Ca₂MgRuO₆ (space group P2₁/c) / r2SCAN / mean Ca Bader volume 11.3 Å³ / mean Mg Bader volume 4.4 Å³ / mean Ru Bader volume 9.1 Å³ / mean O Bader volume 12.9 Å³
MnInF₃ (space group P1̄) / r2SCAN+U+rVV10 / energy offset ΔE to the next same-spin valence band 0.15 eV
CsAsH₂ (space group Pmmn) / r2SCAN+rVV10 shifted to the HSE06 gap / calculated blueshift of the absorption onset from the bandgap 0.05 eV / direct absorption edge (α = 10 μm⁻¹) 3.76 eV / coefficient of direct absorption for 589 nm light 0.00 per μm / photovoltaic efficiency limit of a 0.5 μm film from direct optical transitions 10.7 %
BaAuInGa2 (space group Imm2) / r2SCAN / per-atom electron population of the occupied Ba(5p) states 5.9 / Ba 5p-band center vs. EF (occupied states) -13.56 eV / per-atom electron population of the occupied Au(5d) states 9.6 / Au 5d-band center vs. EF (occupied states) -4.87 eV / per-atom electron population of the occupied In(5s) states 1.2 / In 5s-band center vs. EF (occupied states) -5.51 eV
Ca2YIn2 (space group Pnma) / r2SCAN / atomic volume 29.1 A^3/atom
MnSiB (space group P2₁/m) / r2SCAN / real relative permittivity (n² − k²) at 633 nm 20 / optical dielectric constant (imaginary part, 633 nm) 17
C₃₃H₂₄N₄ (space group P1) / r2SCAN+rVV10 / first-neighbor distance r(C–H) 1.08 Å / first-neighbor distance r(C–N) 1.28 Å / shortest C–C distance 1.36 Å
C₁₀H₁₆O₅ (space group P1̄) / r2SCAN+rVV10 / first-neighbor distance r(H–O) 1.01 Å / first-neighbor distance r(C–H) 1.09 Å / first-neighbor distance r(C–O) 1.23 Å
LaPt₂GaGe (space group P4/nmm) / r2SCAN / magnitude of CQ(Ga) 8.99 MHz / highest ν_NQR(Ga) 4.49 MHz / Ge-site Vzz -1.48 ×10²¹ V/m² / electric field gradient asymmetry η at the germanium nucleus 0.00 / magnitude of CQ(Ge) 7.03 MHz / highest ν_NQR(Ge) 1.17 MHz
La2Ag3AuZn4 (space group P-4m2) / r2SCAN / imaginary part of the interband dielectric function at 3 eV 4.6 / imaginary part of the interband dielectric function at 5 eV 6.6
C16H12NiO12 (space group P-1) / r2SCAN+rVV10 / n-type DOS effective mass 3.2 mₑ / effective conduction band density of states (300 K) 1.5e+20 cm^-3 / energy offset of the next same-spin conduction band 0.85 eV / opposite-spin CB edge relative to the overall CB minimum 0.00 eV / density of states effective mass of holes 12 mₑ / Nv at 300 K 1.1e+21 cm^-3
Mg30NiTiO32 (space group P4/mmm) / r2SCAN+U shifted to the HSE06 gap / no(589 nm) 1.72 / refractive index along the c axis at 589 nm 1.79
LiCeZrN₃ (space group P2₁/m) / r2SCAN / formation energy per atom -1.48 eV atom⁻¹
HfZrCS (space group P6₃mc) / r2SCAN / shear modulus G 126 GPa / modulus of elasticity 306 GPa / lateral contraction ratio ν 0.21 / calculated density 8.58 g cm⁻³ / inverse volume compressibility 178 GPa / universal anisotropic index 0.07
maslovite (BiPtTe) / r2SCAN+rVV10 / ωp 3.91 eV / √⟨v_F²⟩ 5.74 ×10⁵ m/s / product of electrical resistivity ρ and carrier mean free path λ 19.5 ×10⁻¹⁶ Ω m²
Pd2CuSn (space group P4/mmm) / r2SCAN / electronic density of states N(EF) with SO coupling 0.36 per eV per atom
SrNi(SO₄)₂ (space group R3̄) / r2SCAN+U / B0 69 GPa
SrRhPd2Ga4 (space group R-3m) / r2SCAN / ωp 4.73 eV / √⟨v_F²⟩ 6.19 ×10⁵ m/s / product of electrical resistivity ρ and carrier mean free path λ 14.9 ×10⁻¹⁶ Ω m² / smallest intraband plasma frequency 2.58 eV / largest principal plasma frequency 5.50 eV / product of bulk resistivity and mean free path (ρ0λ) along the optimal axis 11.4 ×10⁻¹⁶ Ω m²
CaPt4In6 (space group P-6m2) / r2SCAN / imaginary part of the interband dielectric function at 0.5 eV 99 / imaginary part of the interband dielectric function at 0.75 eV 67 / imaginary part of the interband dielectric function at 1 eV 40 / imaginary part of the interband dielectric function at 1.25 eV 41 / imaginary part of the interband dielectric function at 1.5 eV 21 / imaginary part of the interband dielectric function at 2 eV 14
Ag6Zn5Ga (space group Cmmm) / r2SCAN / volume-normalised absorption cross-section of a small spherical particle in water over 400–700 nm 16 μm²/μm³ / volume-normalised absorption cross-section of a small spherical particle in water over 700–1350 nm 2.3 μm²/μm³
Ce2PO2 (space group P-3m1) / r2SCAN / wavelength of the reflectance dip 610 nm / R at the reflectance dip 33 %
Fr₂NaCrCl₆ (space group Fm3̄m) / r2SCAN+U+rVV10 / average chromium spin moment with its induced spin polarisation included 3 μ_B
NiRu2Ga3 (space group P4/mmm) / r2SCAN / density of states at the Fermi level 0.47 per eV per atom
RbMnScS₃ (space group Cmcm) / r2SCAN / first-neighbor distance r(Mn–S) 2.33 Å / first-neighbor distance r(Sc–S) 2.62 Å / first-neighbor distance r(Rb–S) 3.35 Å